Task: estimate the r2SCAN result for tetragonal Fe₅Rh₂Pt (I4/mmm, #139).
Answer: states at the Fermi level per eV per atom of its element (Fe 3d) 0.82, states at the Fermi level per eV per atom of its element (Rh 4d) 0.29 and states at the Fermi level per eV per atom of its element (Pt 5d) 0.46

Task: estimate the r2SCAN+rVV10 shifted to the HSE06 gap result for Cs2EuSnCl6 (Fm-3m).
Answer: onset of direct absorption at 10 per μm 3.01 eV, direct absorption at 589 nm 0.00 per μm and efficiency of an ideal solar cell 0.5 μm thick by direct absorption 6.2 %